DFT results

HSE06 hybrid DFT predicts that O vacancy with 2 added F atoms near the amorphous HfO₂/amorphous SiO₂ interface (2.7 Å into the amorphous HfO2 from interface 1) (remark: one site in one model; includes a wider rearrangement of the stack; a lower structure may be missing; not checked against measurements) has a total detachment energy of 2 F to free atoms at unchanged charge state +2 of 5.78 eV, a −ΔE for the capture of 2 free F atoms, E_F at the VBM of a-HfO₂ of 5.78 eV and an E_b relative to 2 free F atoms (positive if bound), E_F at midgap of a-HfO₂ of 9.10 eV.